Q: What does r²SCAN give for TiFeAl (space group Amm2)?
A: The magnetic moment is 0.4 μB/atom.

Task: estimate the r²SCAN result for Al2CS (space group R-3m).
Answer: shear modulus 27 GPa and Young's modulus 67 GPa

Task: estimate the HSE result for Dy3NSe3 (space group Pnma) (remark: 4f levels left out).
Answer: calculated least direct gap 1.90 eV and calculated band gap with spin-orbit coupling 1.80 eV

Task: estimate the r²SCAN result for Cu2InAlSe4 (space group I-4).
Answer: density 5.27 g/cm³, energy above competing phases 4 meV/atom and cohesive energy 3.64 eV/atom

Q: What does HSE give for BaSn(AsO4)2 (space group C2/m)?
A: The least vertical distance from the electrons' band to the next, near its edge, in HSE06, up to 5 eV is 2.45 eV.

Task: estimate the HSE result for Hg2CdTe2S (space group Cmc21).
Answer: calculated band gap 0.7 eV

Task: estimate the GGA-PBEsol result for PtSbTe (space group P213).
Answer: calculated band gap 0.0 eV

Q: What does r2SCANh give for GeTe7Se8O32 (space group P1)?
A: The volume is 16 Å³/atom.

Task: estimate the the study of adsorption in HSE06+D4 (starting from r2SCAN+rVV10's structures) result for the (110) surface of MgCd7Te8 (space group F-43m).
Answer: adsorption energy of CO by HSE06+D4 -0.52 eV

Q: What does r²SCAN give for LaTi2N2 (space group Immm)?
A: The magnetic moment is 0.0 μB/atom.

Q: What does r²SCAN give for Cs2MnAs2 (space group Ibam)?
A: The volume is 37 Å³/atom.

Task: estimate the r2SCAN+rVV10 result for Na2AgGdBr6 (space group P21/c) (remark: the magnetic order is undecided).
Answer: largest atomic moment 6.96 μB, magnetisation 0.29 T and lead of parallel spins over the best other order 0.0 meV per magnetic atom